Computed values

Compound  Method  Result
H (q = +1) diffusing via the O-Si⁴⁺-O path in amorphous SiO₂ (model A, site 40, Si-O-Si bond angles of 128° and 128°)  HSE06 (VASP, on relaxed structures, cutoff ev: 700, fock grid: Normal)  E_form vs. the atom in crystalline Si and a host of equal charge -5.30 eV
fluorine diffusion via Si⁰–Si²⁺–O in Si(001)/SiO₂ interface model A (entry 22, d(Si–Si) = 2.38 Å, ∠Si–O–Si = 139°) with charge q = -1  HSE06 hybrid DFT  E_form vs. the atom in crystalline Si and a host of equal charge -1.22 eV; site energy difference (final site minus initial site) -0.920 eV; migration barrier 0 eV
P hopping along Si⁴⁺-O-Si⁴⁺ in amorphous SiO2, model A (across 5: Si-O-Si 125°) with charge +1  r2SCAN (VASP, relaxed, arrangements: 3, mesh: 1, repeats: 2x1x1)  E_form vs. the atom in crystalline Si and a host of equal charge -0.21 eV
O–Si(IV)–O diffusion step for gallium at the model E interface between Si(110) and SiO₂ (around site 18, Si–O–Si angles of 146° and 124°) in a cell carrying charge +1  r2SCAN (VASP, relaxed, arrangements: 3)  E_form vs. the atom in crystalline Si and a host of equal charge 2.84 eV